Simulation summary

1. C5GeSi4Sn2 [Cm]: optB86b-vdW density of electronic states g(E) within roughly 0.4 eV on either side of the Fermi level 0.081 states/eV per atom
2. yttrium barium copper oxide (YBa2Cu3O7) [Pmmm], under biaxial strain of -3% in the (010) plane: PBEsol density of electronic states g(E) within roughly 0.4 eV on either side of the Fermi level 0.335 states/eV per atom, strain energy 15.94 meV atom⁻¹, mean in-plane stress (negative in compression) -6.934 GPa
3. tungsten molybdenum nitride (WMo3N4) [Fmm2]: PBE density of electronic states g(E) within roughly 0.4 eV on either side of the Fermi level 0.458 states/eV per atom, highest Gamma-point phonon wavenumber of the calculated cell 606.8 cm^-1, energy difference ΔE with respect to the C2/m ordered configuration -0.845 meV atom⁻¹
4. scandium barium copper oxide (ScBa2Cu3O7) [Pmmm], P = 2 GPa: PBEsol (remark: doubtful) density of electronic states g(E) within roughly 0.4 eV on either side of the Fermi level 0.278 states/eV per atom
5. niobium tungsten selenide (NbW3Se8) [Pmm2]: GFN1-xTB (tight binding) density of electronic states g(E) within roughly 0.4 eV on either side of the Fermi level 0.304 states/eV per atom, Hill-averaged shear modulus G_H 32.74 GPa, VRH-averaged elastic modulus E 81.58 GPa, Poisson's ratio ν_H in the Hill approximation 0.246
6. thorium manganese nitride (Th2MnN3) [C2/m]: LDA density of electronic states g(E) within roughly 0.4 eV on either side of the Fermi level 0.427 states/eV per atom
7. indium gallium aluminum phosphide (In2Ga3AlP6) [Cm]: LDA (remark: doubtful: the average over energy may be far from the value at the Fermi level itself, and can even change the other way) density of electronic states g(E) within roughly 0.4 eV on either side of the Fermi level 0.279 states/eV per atom
8. Fe3SeTe2 [P4mm], uniaxial strain ε = -3% along [100]: PBE+D3(BJ) density of electronic states g(E) within roughly 0.4 eV on either side of the Fermi level 0.709 states/eV per atom, spin polarisation in the vicinity of the Fermi level 6.39 %, max. atomic spin moment m_s 2.109 Bohr magnetons, strain energy 3.329 meV atom⁻¹, σ (uniaxial, tension positive) -1.757 GPa
9. Ta4WTiC6 [C2/m], +2.4% biaxial strain in the (100) plane, other dimensions held: LDA density of electronic states g(E) within roughly 0.4 eV on either side of the Fermi level 0.354 states/eV per atom
10. hafnium zirconium titanium nitride (HfZr2Ti3N6) [Cm]: LDA (VWN) density of electronic states g(E) within roughly 0.4 eV on either side of the Fermi level 0.376 states/eV per atom
11. zirconium titanium tin sulfide (Zr2TiSnS8) [P2/m]: PBE+D3(BJ) density of electronic states g(E) within roughly 0.4 eV on either side of the Fermi level 0.127 states/eV per atom
12. WMo2N3 [C2/m], C2/m order with 50% unlike pairs: PBEsol density of electronic states g(E) within roughly 0.4 eV on either side of the Fermi level 0.466 states/eV per atom
13. titanium tantalum vanadium carbide (Ti4Ta3VC8) [C2/m], uniaxial strain ε = +2.4% along [001]: r2SCAN (remark: doubtful: the average over energy may be far from the value at the Fermi level itself, and can even change the other way) density of electronic states g(E) within roughly 0.4 eV on either side of the Fermi level 0.337 states/eV per atom
14. copper gallium aluminum fluoride (Cu6GaAlF12) [R-3m]: PBEsol (remark: doubtful) density of electronic states g(E) within roughly 0.4 eV on either side of the Fermi level 0.248 states/eV per atom
15. tungsten rhenium oxide (WReO6) [P4/mmm]: PW91 density of electronic states g(E) within roughly 0.4 eV on either side of the Fermi level 0.162 states/eV per atom
16. ReS4Te4W3 [Pm]: LAK density of electronic states g(E) within roughly 0.4 eV on either side of the Fermi level 0.282 states/eV per atom
17. Cu6S5Se [P3m1], P = 4.5 GPa: PBE density of electronic states g(E) within roughly 0.4 eV on either side of the Fermi level 0.315 states/eV per atom
18. TaTe2 [P63/mmc]: PBEsol density of electronic states g(E) within roughly 0.4 eV on either side of the Fermi level 0.578 states/eV per atom
19. pyrite-type SiP2 [Pa-3]: PBEsol density of electronic states g(E) within roughly 0.4 eV on either side of the Fermi level 0.135 states/eV per atom
20. molybdenum ruthenium platinum silicide (MoRuPt4Si6) [Pm]: r2SCAN density of electronic states g(E) within roughly 0.4 eV on either side of the Fermi level 0.269 states/eV per atom
21. lanthanum titanium aluminum oxide (La3Ti2AlO9) [P-3m1], +3% [0001]/[11-20] shear strain: PBEsol density of electronic states g(E) within roughly 0.4 eV on either side of the Fermi level 0.323 states/eV per atom, spin polarisation in the vicinity of the Fermi level 12.11 %, max. atomic spin moment m_s 0.350 Bohr magnetons
22. LuBa2Cu3O6 [P4/mmm], +2.4% uniaxial strain along [001]: r2SCAN (remark: doubtful) density of electronic states g(E) within roughly 0.4 eV on either side of the Fermi level 0.227 states/eV per atom
23. Fe [I4/mmm]: LDA density of electronic states g(E) within roughly 0.4 eV on either side of the Fermi level 1.455 states/eV per atom, max. atomic spin moment m_s 1.244 Bohr magnetons; vs measured: Fe (fcc, Fm-3m): ordered moment 0.7 μB (for Fe, metastable fcc phase)
24. TaTi2ReS8 [P2/m]: rev-vdW-DF2 density of electronic states g(E) within roughly 0.4 eV on either side of the Fermi level 0.490 states/eV per atom